First-principles data

When a surface O atom (bonded to H and Si, and to Al of the adsorbate; donating an H bond to O; 0.5 Å below the adsorbate-free surface's top heavy atom) beside the adsorbed product of the step O-H* + AlCl3 → O-AlCl2* + HCl on a-SiO2 (4.1 OH/nm²) (surface coverage 0.69 nm⁻²) is calculated with r2SCAN+rVV10 (remark: one small patch, and a learned potential made the glass; the surface is metastable, as it has a lower form; the product may have lower forms), the oxygen–hydrogen bond length is 1.01 Å, the oxygen–silicon bond length is 1.68 Å, the surface–adsorbate O–Al bond length is 1.89 Å and the donated H-bond length (H···O) is 1.58 Å. We ran r²SCAN on an O atom (bonded to 1 In, 1 Ga and 1 Zn; 3.31 Å from the defect) at an O vacancy (charge 0; the missing O was bonded to 2 In, 1 Ga and 1 Zn; nearest metals Ga at 1.5 Å, Zn at 2.2 Å, In at 2.3 Å, In at 2.8 Å and Ga at 3.3 Å) in a-InGaZnO4 model prepared by cooling at 270 K/ps (remark: such values missed their lab check; a learned potential made the glass) and found that its ¹⁷O QCC (C_Q) is 4.62 MHz and its EFG tensor asymmetry is 0.45. We ran CCSD(T) with measured sublimation enthalpies and rev-vdW-DF2's formation energy of the solid on the reaction 3 Ir(Me-amd)(CO)2(g) + 5/2 Si2H6(g) → Ir3Si5(s) + 3 CH3CHNCH3(g) + 3 HCN(g) + 6 CO(g) + 9 H2(g) (Me-amd: N,N'-dimethylacetamidinate) and found that its 298 K reaction enthalpy is -0.12 eV. We ran r2SCAN with HSE06 band edges on Au at an interstitial site in α-trisilicon tetranitride (remark: a lower state may be missing; spin-orbit coupling matters here, and is left out; less sure for a partly filled d or f shell; a charge may not be stable; the carriers may be the host's own; the host's gap may be too narrow) and found that its (1-/3-) defect level above the top of the valence band is 5.96 eV and its (1-/3-) defect level below the bottom of the conduction band is 0.17 eV. When H transfer to the surface, SiH3OC(CH3)(CHC(CH3)(O))* → SiH2OC(CH3)(CHC(CH3)(O))* + H*, on Co/Si-terminated CoSi2(110) is calculated with harmonic transition-state theory on optB88-vdW//rev-vdW-DF2 (remark: the same calculation in rev-vdW-DF2 missed its lab check on barriers; it probably has a faster way to split), the log10 of the reverse rate coefficient in s⁻¹ per surface site at 300 °C, for unit coverages of the reacting species is 4.5 and the log10 γ at 300 °C, γ = reaction probability per gas-surface collision is 0.0. When *Al(CH3)3Cl → *Al(CH3)3 + *Cl on the Al/Sc-terminated Al3Sc(111) facet is calculated with harmonic transition-state theory on r2SCAN+rVV10//rev-vdW-DF2 (remark: the same calculation in rev-vdW-DF2 missed its lab check on barriers; the path may rise further; only an estimate, as no saddle converged), the log10 of the reverse rate coefficient in s⁻¹ per surface site at 300 °C, for unit coverages of the reacting species is 7.6. When the (212) twin grain boundary in C11b MoSi2 is calculated with RPBE (remark: not checked against measurements), the W_sep is 2.59 J m-2. When Ge–Ge bond rupture on OH⁻ attack in aqueous medium (germanium represented by the cluster GeH2F–GeH3) (associative attack at 1 molar etchant, with 3 more water molecules included explicitly) is calculated with B3LYP-D4/C-PCM (remark: this method missed its lab check; ωB97M-V's barriers for Ge and SiGe are far above those from measured etch rates), the rise in G at 25 °C evaluated between the same two points as the ωB97M-V barrier is 79.7 kJ/mol. When a C atom (in CH3; bonded to 3 H, and to O of the surface) of reacted CH2 (turned into CH3 (with H from the slab, on O)) on hydroxylated monoclinic HfO2 (-111) facet with 2.3 terminal OH and 2.3 μ-OH groups per nm² (surface coverage 0.76 nm⁻²) is calculated with r2SCAN on r2SCAN+rVV10 geometries (remark: other products may be lower), the ground-state Bader charge of C is 0.55 e, the Bader charge on C in the core-hole state, including the charge of the hole is -0.56 e and the gain in QTAIM electron population of the adsorbate due to the core hole (exaggerates the charge transfer) is 0.63. We ran scalar-relativistic r2SCAN on a single gas-phase pair of neutral Na and Bi atoms (screened-to-unscreened ratio of the internuclear potential, for the lowest state found) (remark: not checked against measurements; lacks spin-orbit coupling, which matters here) and found that its φ(r = 0.9 Å) is 0.0131, its φ(r = 1 Å) is 0.00933, its φ(r = 1.1 Å) is 0.00663, its φ(r = 1.2 Å) is 0.00476, its φ(r = 1.3 Å) is 0.00347 and its φ(r = 1.4 Å) is 0.00256. We ran r2SCAN+rVV10//rev-vdW-DF2 on CHCCHCHCC(ads) on Mo(110) (remark: the same calculation in rev-vdW-DF2 missed its lab check) and found that its formation energy referenced to gas-phase CH4 and H2 is 4.81 eV. We ran ωB97M-V/SMD//B3LYP-D4 on the wet-chemical oxidation of silicon by an aqueous HCl/H2O2 mixture as modeled at the Si-Si bond of the Si(SiH3)2(OH)-SiH3 cluster (3 further explicit waters, etchant at 1 mol/L, its parts already together, an alternative to the lowest path found, one-step oxidation) (remark: this method missed its lab check; probably too high, as this functional overestimates saddles with a long O-O bond) and found that its Gibbs energy of activation at 25 °C taken as the largest increase from the reactants or any preceding minimum is 130.4 kJ/mol. We ran r2SCAN-D4//ωB97X-D3(BJ) on gaseous IrF(NH2) (name: amidofluoroiridium) (remark: a ground state's spin is unsure) and found that its quartet–doublet electronic energy gap (EQ − ED) is 0.15 eV. We ran r²SCAN on fluorine substituting for oxygen in amorphous indium zinc oxide with In:Zn = 1:1 (total charge +1, fluoride configuration, first shell of F: Zn/In/In at 2.07/2.21/2.65 Å) (remark: a learned potential made the glass) and found that its largest harmonic vibrational wavenumber with only the defect atoms free to move is 316 1/cm and its atoms-in-molecules (AIM) charge on that fluorine atom is -0.80 e. We ran a mean-field microkinetic model on r2SCAN+rVV10//rev-vdW-DF2 (worse than guessing on published processes) on thermal ALD of Ru on Ru(0001) from Ru(C6H6)(tmm), then O3, then H2 (doses: 10 Pa for 2 s then 100 Pa for 10 s then 100 Pa for 10 s, with 5 s purges, tmm: trimethylenemethane) (remark: this model missed its lab check; the model has no sink for the precursor's carbon, so any that stays limits growth) and found that its T_low of the atomic layer deposition window, scanned from 50 to 400 °C is 200 °C. We ran binary-encounter-Bethe (BEB) theory on Hartree-Fock orbitals with an ωB97M-V threshold on gaseous B(allyl)Cl2 (name: (allyl)dichloroborane) (remark: not checked against measurements) and found that its total ionization cross section at an incident electron energy of 70 eV is 14.6 Å², its total ionization cross section at an incident electron energy of 100 eV is 14.2 Å², its total ionization cross section at an incident electron energy of 200 eV is 11.1 Å², its total ionization cross section at an incident electron energy of 500 eV is 6.47 Å² and its total ionization cross section at an incident electron energy of 1000 eV is 3.90 Å². We ran transition-state theory on rev-vdW-DF2//r2SCAN+rVV10 on the reaction WCl5 → WCl4* + Cl* at a full inhibitor layer of bis(dimethylamino)dimethylsilane (bound by SiMe2(NMe2)2 → SiC4H12N* + C2H6N*; 1.3 per nm²), less one molecule per cell, on clean W(110) (1.48 nm² slab cell, gas phase at 10 Pa) (remark: not checked against measurements; from a constrained structure, not a true saddle; other bonds change too; with estimated vibrations) and found that its log10(net TOF / s⁻¹) at 250 °C, without competing reactions is 4.1, its log10(net TOF / s⁻¹) at 400 °C, without competing reactions is 4.0 and its log10(net TOF / s⁻¹) at 550 °C, without competing reactions is 4.0. We ran scalar-relativistic ωB97M-V on an isolated pair of neutral Be and N atoms (lowest electronic state found, classical scattering by the repulsive part of the potential, by centre-of-mass energy) (remark: not checked against measurements) and found that its σm at 100 eV is 0.991 Å², its σm at 300 eV is 0.418 Å², its σm at 1000 eV is 0.145 Å² and its σm at 3000 eV is 0.0431 Å². When a Ga atom (neighbours O at 1.80, 1.81, 1.86 and 1.94 Å; nearest metal Zn at 3.16 Å; 2.41 Å from the defect) at interstitial H (charge +1; as a hydroxyl; nearest metals Ga at 2.4 Å, Zn at 2.5 Å, Zn at 2.6 Å, Zn at 2.8 Å and Ga at 2.9 Å) in amorphous In-Ga-Zn-O (In:Ga:Zn = 1:1:2) is calculated with LAK ΔSCF on r2SCAN geometries (remark: not checked against measurements; a learned potential made the glass; without the cell's charged background, about 0.2 eV higher per unit of positive charge), the Ga 2p core-level binding energy shift relative to the Ga average in the defect-free film is 0.20 eV. When Si-substituted Pca2₁ Hf0.5Zr0.5O2, 6.25% of cation sites (Hf15Zr15Si2O64 SQS (one configuration), (111) film, in-plane strain 0% biaxial, single domain, long axis labelled 1, polarization axis labelled 3 with its sense taken from the fluorite parent) is calculated with r2SCAN+rVV10 (remark: not checked against measurements), the piezoelectric modulus e33 is -1.67 C m⁻², the piezoelectric modulus e31 is -1.89 C m⁻², the piezoelectric modulus e32 is -1.47 C m⁻², the piezoelectric modulus e15 is -0.39 C m⁻² and the piezoelectric modulus e24 is 0.77 C m⁻². We ran r2SCAN+rVV10 on a Gd substitutional on Mo in 2H-molybdenum(IV) sulfide [P63/mmc] and found that its net atomic charge of Gd from Bader analysis, defect charge state 0 is 1.62 e, its net atomic charge of Gd from Bader analysis, defect charge state -2 is 1.57 e and its net atomic charge of Gd from Bader analysis, defect charge state -3 is 1.55 e. When a surface Si atom (bonded to 3 Si, and to Si of the adsorbate; level with the adsorbate-free surface's top heavy atom) beside the adsorbed product of the step Si-H* + SiH3(NiPr2) → Si-SiH3* + HNiPr2 on silicon (100) surface in the 2×1 reconstruction with one hydrogen atom bonded to each dimer atom (surface coverage 0.85 nm⁻²) is calculated with r2SCAN on r2SCAN+rVV10 geometries (remark: the product may have lower forms), the ground-state Bader charge of Si is 0.06 e and the Bader charge on Si in the core-hole state, including the charge of the hole is -1.52 e. We ran PBE0-D3(BJ)//ωB97X-D3(BJ) on gaseous GeFI3 (name: fluorotriiodogermane) and found that its IP_vert is 9.40 eV. When an O atom (bonded to 2 In and 1 Zn; 3.61 Å from the defect) at interstitial H (charge -1; as H on metal; nearest metals In at 1.8 Å, Ga at 2.2 Å, Ga at 2.7 Å, Zn at 3.1 Å and In at 3.1 Å) in amorphous In-Ga-Zn oxide (In:Ga:Zn = 1:2:1) is calculated with r²SCAN (remark: such values missed their lab check; a learned potential made the glass; usually not the lowest form at this charge), the ¹⁷O QCC (C_Q) is 5.64 MHz and the EFG tensor asymmetry is 0.35. We ran ωB97M-V/SMD//B3LYP-D4 on the sixth intermediate in the aqueous oxidation of the Si-Sn bond of SiF3-SnH3 (a cluster model of SiGeSn) by HO2⁻ (3 further explicit waters, etchant at 1 mol/L, multistep oxidation; at this point: adduct) and found that its Si–Sn(leaving group) Wiberg bond index is 0.75, its IAO-derived charge of the silicon center is 1.64 e and its leaving Sn atom charge (IAO) is 0.27 e. When N_{i} migration in A-type lanthanum(III) oxide (path: the lowest for long-range travel within one plane, charge -3) is calculated with r²SCAN (remark: not checked against measurements), the lowest principal value of the migration dipole tensor, P_saddle − ⟨P_ground⟩ with the ground state averaged over its orientations (positive when it dilates the lattice) is 3.8 eV, the intermediate principal value of the saddle-point elastic dipole tensor relative to the orientation-averaged ground state (positive = expansive) is 11.4 eV and the highest principal value of the activation elastic dipole tensor (saddle point minus orientation-averaged ground state, positive for expansion) is 18.9 eV. When SiH3OC(CH3)(CHC(CH3)(O)) on the (111) surface of rhodium is calculated with detailed balance with unit sticking on optB88-vdW//rev-vdW-DF2 (remark: the same calculation in rev-vdW-DF2 missed its lab check on binding energies; a lower, chelated state may have been missed; some starts fell apart, so it may be short-lived), the log10 k_des (s⁻¹) at 200 °C is -0.8, the log10 k_des (s⁻¹) at 300 °C is 2.6 and the log10 k_des (s⁻¹) at 400 °C is 4.9. We ran GGA-PBEsol on an adsorbed bismuth cluster of 3 atoms on clean distorted cubic TaN(100) (most favorable stacked or standing-up configuration) (remark: a soft, vacancy-free slab, unlike the real crystal) and found that its d_min(Bi-Bi) in the cluster is 2.91 Å, its nearest-neighbour distance to surface N is 3.03 Å, its sum of the Bader charges of the cluster atoms is -0.46 e, its net Hirshfeld spin moment of the cluster is 0.3 Bohr magnetons and its binding energy of the cluster to the surface, relative to the free cluster in the same frozen geometry (positive if bound) is 2.89 eV. We ran scalar-relativistic LDA on a single gas-phase pair of neutral Al and Os atoms (lowest electronic state found, relative to the separated-atom limit) (remark: not checked against measurements) and found that its pair potential V(r) at r = 0.25 Å is 9262.9 eV, its pair potential V(r) at r = 0.3 Å is 5898.8 eV, its pair potential V(r) at r = 0.35 Å is 3951.7 eV, its pair potential V(r) at r = 0.4 Å is 2751.0 eV, its pair potential V(r) at r = 0.45 Å is 1959.7 eV and its pair potential V(r) at r = 0.5 Å is 1415.2 eV. When CaCuBi [P63/mmc] (r2SCAN structure) is calculated with LAK + Boltzmann transport with a constant mean free path (remark: not checked against measurements; without dispersion, so weakly bound layers or chains may lie too far apart; its Fermi surface is small, so slight doping could change this greatly; it has a gap, or nearly one, in some functional, so may be no metal), the orbital MR (B ⊥ I, Bλ = 100 T nm, three-axis average) is 7.1 %, the orbital MR (B ⊥ I, Bλ = 1000 T nm, three-axis average) is 310 %, the orbital Δρ/ρ (B ∥ I, three-axis average, Bℓ = 100 T nm) is 0.88 % and the orbital Δρ/ρ (B ∥ I, three-axis average, Bℓ = 1000 T nm) is 9.8 %. We ran PBE0-D3(BJ) on gaseous PCl2(SH) and found that its d_min(P-Cl), central atom to ligand is 2.051 Å, its upper end of the range of central P to ligand Cl distances is 2.065 Å, its distance from the central P to the ligand S atom is 2.108 Å, its q(P) of the central atom, IAO is 0.60 e and its QTAIM charge on the central P is 1.40 e. We ran harmonic transition-state theory on RPBE//rev-vdW-DF2 on the reaction C2H2* → 2 CH* on Si-terminated C54-TiSi2(111) and found that its lg(k_fwd/s⁻¹) at 200 °C is -0.9, its lg(k_fwd/s⁻¹) at 300 °C is 1.6, its lg(k_fwd/s⁻¹) at 400 °C is 3.3, its log10 of the reverse rate coefficient in s⁻¹ per surface site at 300 °C, for unit coverages of the reacting species is 4.0 and its log10 γ at 300 °C, γ = reaction probability per gas-surface collision is -0.3.